Compound & Space group & Theory & Remark & Result \\
\hline
PbCdSTe & #160 & DFT-PBEsol & - & directional harmonic mean hole mass ⟨1/m$_h$*⟩⁻¹ 0.500 m_e; G$_{Hill}$ 9.32 GPa; Hill-averaged Young's modulus 24.93 GPa; elastic stiffness c11 63.57 GPa; elastic stiffness c12 47.48 GPa \\
Cs$_2$B$_2$ZrO$_6$ & #166 & DFT-PBEsol & doubtful: it relaxed to a cell whose proportions differ from the given one's by over 8% & directional harmonic mean hole mass ⟨1/m$_h$*⟩⁻¹ 1.679 m_e; G$_{Hill}$ 33.12 GPa; Hill-averaged Young's modulus 79.97 GPa; elastic stiffness c11 196.0 GPa; elastic stiffness c12 56.75 GPa \\
Cu$_2$CoCrO$_4$ & #12 & DFT-PBEsol & doubtful & directional harmonic mean hole mass ⟨1/m$_h$*⟩⁻¹ 3.869 m_e \\
Na2Mg2AsBi & P4mm & TASK & doubtful & directional harmonic mean hole mass ⟨1/m$_h$*⟩⁻¹ 0.474 m_e \\